With r2SCAN+rVV10, we obtain for Be5 S1 Se4 in #160 (temperature: 300) a κph ∥ c (300 K, BTE, r2SCAN) of 30.17 W/mK and a relative increase in κph at T = 300 K with all elements monoisotopic (r²SCAN including dispersion forces) of 70.5 %. Calculations on the (010) surface plane of Os1 Re2 Zr6 in #63 with DFT (r2SCAN) yield a work function Φ of 2.93 eV. Calculations on Ba2 Re6 S11 in #167 with Meep, on r2SCAN with the gap of HSE06 yield a wire grid polarizer contrast ratio at 193 nm of 27.8 dB and a pass-axis transmittance of the wire grid at 193 nm of 29 %. Calculations on the (211) surface plane of Hg2 Mg1 in #139 with DFT (PBEsol) yield a work function Φ of 4.10 eV.